Calculated properties

We ran r2SCAN on an O atom (bonded to 1 In and 2 Ga; 3.34 Å from the defect) at interstitial H (charge -1; as a hydroxyl; nearest metals Ga at 2.3 Å, Ga at 2.3 Å, Zn at 2.4 Å, Zn at 2.5 Å and In at 3.2 Å) in a-InGaZnO4 cooled at a rate of 270 × 10¹² K/s (remark: not checked against measurements; a learned potential made the glass; metals trap two of the electrons, and in HSE06 such forms are almost never as stable as charge +1; includes a lasting rearrangement of the glass; without the cell's charged background, about 0.2 eV higher per unit of positive charge; with the core hole its sign may differ) and found that its O 1s binding energy shift without final-state effects, relative to the O average in the defect-free film is 0.18 eV and its O 1s binding energy shift without final-state effects, relative to the same atom in the absence of the defect is 0.12 eV.